Relaxed structures from a DFT study of the reaction SiCl4* → SiCl3* + Cl* on Si-terminated tetragonal WSi2(112) precovered with 9.6 CO per nm²

They can include metastable forms and reference structures, such as a clean host or a free molecule. Learned potentials proposed many of the starting structures, and made any amorphous part.

A slab (C12O12Si60W24), relaxed in rev-vdW-DF2 with the first 48 atoms held:
108
Lattice="12.8777 0 0 -3.2607 9.6582 0 0 0 30" pbc="T T F"
Si 3.079 3.092 6
Si 9.518 3.092 6
Si -0.154 6.311 6
Si 6.285 6.311 6
Si 3.051 9.531 6
Si 9.49 9.531 6
Si 5.51 2.3 6.67
Si 11.949 2.3 6.67
Si 2.276 5.519 6.67
Si 8.715 5.519 6.67
Si -0.957 8.739 6.67
Si 5.482 8.739 6.67
W 1.479 1.485 7.321
W 7.918 1.485 7.321
W 4.685 4.705 7.321
W 11.124 4.705 7.321
W 1.451 7.924 7.321
W 7.89 7.924 7.321
Si 3.887 0.671 7.973
Si 10.326 0.671 7.973
Si 0.654 3.89 7.973
Si 7.093 3.89 7.973
Si 3.86 7.109 7.973
Si 10.299 7.109 7.973
Si 3.085 3.098 8.643
Si 9.524 3.098 8.643
Si -0.148 6.317 8.643
Si 6.29 6.317 8.643
Si 3.057 9.537 8.643
Si 9.496 9.537 8.643
W 5.493 2.283 9.294
W 11.932 2.283 9.294
W 2.26 5.503 9.294
W 8.699 5.503 9.294
W -0.973 8.722 9.294
W 5.465 8.722 9.294
Si 1.462 1.468 9.946
Si 7.901 1.468 9.946
Si 4.668 4.688 9.946
Si 11.107 4.688 9.946
Si 1.435 7.907 9.946
Si 7.874 7.907 9.946
Si 3.893 0.676 10.616
Si 10.332 0.676 10.616
Si 0.66 3.896 10.616
Si 7.099 3.896 10.616
Si 3.866 7.115 10.616
Si 10.304 7.115 10.616
W 9.5 3.059 11.231
W 3.118 3.109 11.267
W -0.18 6.311 11.335
W 6.281 6.331 11.303
W 3.036 9.523 11.341
W 9.518 9.539 11.283
Si 11.97 2.228 11.937
Si 5.505 2.272 11.916
Si 8.763 5.385 11.881
Si 2.232 5.512 11.899
Si 5.42 8.743 11.943
Si -1.011 8.765 11.97
Si 7.87 8.098 12.385
Si 4.718 4.734 12.52
Si 7.991 1.589 12.716
Si 11.022 4.734 12.704
Si 1.433 7.888 12.682
Si 1.296 1.341 13.087
W 7.012 3.958 13.247
W 10.287 0.628 13.273
W 0.713 3.906 13.263
W 10.252 7.172 13.338
W 3.949 0.633 13.366
W 3.874 7.103 13.409
Si 3.091 2.957 13.728
Si 7.637 6.309 13.842
Si 3.125 9.553 13.838
Si -0.113 6.209 13.896
Si 11.065 2.939 14.145
Si 9.021 9.251 14.335
Si 2.673 5.141 14.425
Si 6.044 8.079 14.495
Si 5.507 2.516 14.667
Si -0.991 8.756 14.688
Si 5.419 5.477 14.907
C 0.626 0.853 14.993
C 7.979 3.661 14.989
C 10.223 6.252 15.115
C 9.927 0.874 15.226
C 1.056 3.958 15.341
C 3.267 7.566 15.274
C 4.113 0.46 15.375
C 6.658 1.139 15.431
Si -0.056 2.534 15.614
C -0.097 7.347 15.612
O 1.566 0.168 15.805
O 8.433 3.536 16.049
C 4.888 3.834 16.019
O 1.906 4.754 15.975
O 10.214 5.766 16.172
C 5.954 7.014 16.196
C 8.605 8.583 16.183
O 9.879 0.976 16.389
O 2.966 7.745 16.385
O 4.239 0.395 16.533
O 7.178 0.898 16.47
O 0.1 6.981 16.726
O 4.586 3.749 17.168
O 8.775 8.269 17.265
O 6.104 7.05 17.369
